DFT results

HSE06+D3(BJ)//r2SCAN+rVV10 predicts that an isolated Au adatom on the bare GaAs(110) surface (unreacted with the surface) (remark: the same calculation in r2SCAN+rVV10 missed its lab check) has an E_bind vs. free atom (> 0 if bound) of 2.26 eV.
RPBE gives a single Co adatom on TiN(111), with a full layer of F in the places of the next N (unreacted with the surface) (remark: the same calculation in r2SCAN+rVV10 missed its lab check; rests on an intact structure that is metastable against reacting with the surface; an idealized termination) an E_bind vs. free atom (> 0 if bound) of 0.76 eV.
r2SCAN+rVV10 gives a homoepitaxial Co adatom on Co(0001) (unreacted with the surface) (remark: this method missed its lab check) an E_bind vs. free atom (> 0 if bound) of 3.95 eV.
r2SCAN+rVV10 gives a single Pt adatom on Cu(111) (unreacted with the surface) (remark: this method missed its lab check) an E_bind vs. free atom (> 0 if bound) of 4.73 eV.
r2SCAN+rVV10 predicts that a single Co atom adsorbed on the pristine β-Si3N4(0001) surface (unreacted with the surface) (remark: this method missed its lab check; the surface is metastable, as it has a lower form) has an E_bind vs. free atom (> 0 if bound) of 4.59 eV.
r2SCAN+rVV10 gives an isolated Ni adatom on clean m-HfO2(-111) (unreacted with the surface) (remark: this method missed its lab check; rests on an intact structure that is metastable against reacting with the surface) an E_bind vs. free atom (> 0 if bound) of 2.17 eV.
RPBE gives a Ru adatom on Mo(110) (unreacted with the surface) (remark: the same calculation in r2SCAN+rVV10 missed its lab check) an E_bind vs. free atom (> 0 if bound) of 5.77 eV.
r2SCAN+rVV10 gives a single Sn adatom on bare β-Mo2N(001) (unreacted with the surface) (remark: this method missed its lab check; the slab's magnetism may be an artefact) an E_bind vs. free atom (> 0 if bound) of 4.50 eV.
HSE06+D3(BJ)//r2SCAN+rVV10 gives a single Al adatom on α-cristobalite SiO2(101) with 4.9 single silanols per nm² (unreacted with the surface) (remark: the same calculation in r2SCAN+rVV10 missed its lab check) an E_bind vs. free atom (> 0 if bound) of 0.83 eV.
HSE06+D3(BJ)//r2SCAN+rVV10 predicts that an isolated Rh adatom on the bare MgO(100) surface (unreacted with the surface) (remark: the same calculation in r2SCAN+rVV10 missed its lab check) has an E_bind vs. free atom (> 0 if bound) of 1.47 eV.
rev-vdW-DF2 predicts that a single W adatom on H-terminated Si(111) (one H per surface Si atom) (including any reaction with the surface) (remark: the same calculation in r2SCAN+rVV10 missed its lab check; it reacts with the surface, and a lower structure may well be missing) has an E_bind vs. free atom (> 0 if bound) of 5.28 eV.
r2SCAN+rVV10 predicts that a single In adatom on hydroxylated α-Al2O3(0001), with 15.3 bridging OH per nm² (unreacted with the surface) (remark: this method missed its lab check) has an E_bind vs. free atom (> 0 if bound) of 0.99 eV.
PBEsol predicts that an Ir adatom on Rh(111) (unreacted with the surface) (remark: the same calculation in r2SCAN+rVV10 missed its lab check) has an E_bind vs. free atom (> 0 if bound) of 5.85 eV.
PBEsol gives a Zn adatom on W(110) (unreacted with the surface) (remark: the same calculation in r2SCAN+rVV10 missed its lab check) an E_bind vs. free atom (> 0 if bound) of 1.83 eV.
RPBE gives a single Au adatom on Ru(0001), with a quarter layer of O in hcp hollows (2×2) (unreacted with the surface) (remark: the same calculation in r2SCAN+rVV10 missed its lab check) an E_bind vs. free atom (> 0 if bound) of 2.14 eV.
r2SCAN+rVV10 predicts that a single Ta adatom on θ-TaN(0001), with a full layer of NH in the places of the next N (including any reaction with the surface) (remark: this method missed its lab check; it reacts with the surface, and a lower structure may well be missing; the program warned about an electronic state; the slab's magnetism may be an artefact; an idealized termination) has an E_bind vs. free atom (> 0 if bound) of 8.74 eV.
PBEsol predicts that one iridium atom adsorbed on a 1T-phase PtSe2 monolayer (unreacted with the surface) (remark: the same calculation in r2SCAN+rVV10 missed its lab check; rests on an intact structure that is metastable against reacting with the surface) has an E_bind vs. free atom (> 0 if bound) of 3.76 eV.
r2SCAN+rVV10 predicts that an isolated Al adatom on single-layer WS2 (unreacted with the surface) (remark: this method missed its lab check) has an E_bind vs. free atom (> 0 if bound) of 1.10 eV.
HSE06+D3(BJ)//r2SCAN+rVV10 gives a single Pt adatom on bare wurtzite ZnO(10-10) (unreacted with the surface) (remark: the same calculation in r2SCAN+rVV10 missed its lab check) an E_bind vs. free atom (> 0 if bound) of 2.78 eV.
PBEsol gives one silver atom adsorbed on a 1T-phase HfS2 monolayer (unreacted with the surface) (remark: the same calculation in r2SCAN+rVV10 missed its lab check) an E_bind vs. free atom (> 0 if bound) of 1.70 eV.
PBEsol gives a single Ag adatom on bare Ge(100), with buckled dimers (p(2×2)) (unreacted with the surface) (remark: the same calculation in r2SCAN+rVV10 missed its lab check; may include a change of the surface itself) an E_bind vs. free atom (> 0 if bound) of 2.13 eV.
RPBE gives a Ti adatom on Al(111) (unreacted with the surface) (remark: the same calculation in r2SCAN+rVV10 missed its lab check) an E_bind vs. free atom (> 0 if bound) of 2.97 eV.
r2SCAN+rVV10 gives a single Cu adatom on Pt(111) (unreacted with the surface) (remark: this method missed its lab check; the program warned about an electronic state) an E_bind vs. free atom (> 0 if bound) of 3.73 eV.
PBEsol predicts that a graphene-supported single Mg adatom (unreacted with the surface) (remark: the same calculation in r2SCAN+rVV10 missed its lab check) has an E_bind vs. free atom (> 0 if bound) of 0.06 eV.